Crystal & Space group & Method & Bulk modulus [GPa] \\
\hline
ordered Mg$_{0.5}$Zn$_{0.5}$O & Pmn2$_1$, no. 31 & rigid-ion Morse (force field) & 134 \\
CoRuSi$_4$ & P4/mmm, no. 123 & r2SCAN meta-GGA & 195 \\